According to DFT (LDA), CuFeSeTe [Pmm2, No. 25] (+1.6% biaxial strain in (001), no Poisson relaxation) has a density of states within about 0.4 eV of the Fermi level of 0.395 states/eV per atom and a largest spin moment on one atom of 2.894 μB.
At the DFT-PBE level, ZrTaNb4N6 [P3m1, No. 156] (at a pressure of 5 GPa) shows a density of states within about 0.4 eV of the Fermi level of 0.441 states/eV per atom.
At the MS2 level, FeCuMn4O8 [F-43m] (remark: not the ground state) shows a density of states within about 0.4 eV of the Fermi level of 0.538 states/eV per atom, a spin polarisation near the Fermi level of -99.20 % and a largest spin moment on one atom of 3.689 μB.
According to PBE+D3(BJ), TaZrGe2O8 [Pmm2] (remark: doubtful) has a density of states within about 0.4 eV of the Fermi level of 0.171 states/eV per atom.